formula & symmetry & functional & result \\
\hline
BaSe$_{3}$ & #41 & PBEsol+D3(BJ) & highest phonon frequency at q = 0 for the cell used in the calculation 235.7 cm^-1 \\
ordered GaSb$_{0.125}$P$_{0.875}$ & #216 & r2SCAN & highest phonon frequency at q = 0 for the cell used in the calculation 359.9 cm^-1; formation energy referenced to the F$\bar{4}$3m phases of GaP and GaSb 42.62 meV per atom \\
Li$_{2}$MgBr$_{2}$Cl$_{2}$ & #65 & HSE06 & highest phonon frequency at q = 0 for the cell used in the calculation 350.4 cm^-1; formation energy referenced to the Cmmm phases of Li$_{2}$MgBr$_{4}$ and Li$_{2}$MgCl$_{4}$ 10.24 meV per atom \\
Hf$_{6}$VMoSi$_{4}$ & #12 & r2SCAN & highest phonon frequency at q = 0 for the cell used in the calculation 362.7 cm^-1; formation energy referenced to the Cmmm phases of Hf$_{3}$MoSi$_{2}$ and Hf$_{3}$VSi$_{2}$ 2.983 meV per atom \\
Ga2TeSe2 & Cm & rVV10 & highest phonon frequency at q = 0 for the cell used in the calculation 268.0 cm^-1 \\
Sn3Pb2S2Se3 & Imm2 & PET-OMat-S (machine-learned potential) & highest phonon frequency at q = 0 for the cell used in the calculation 193.7 cm^-1 \\
ScZrTi2Sb2 & I4mm & PET-OMat-S (machine-learned potential) & highest phonon frequency at q = 0 for the cell used in the calculation 270.5 cm^-1 \\
HfRuFeSi & #44 & MACE-MPA-0 (machine-learned potential) & highest phonon frequency at q = 0 for the cell used in the calculation 283.4 cm^-1 \\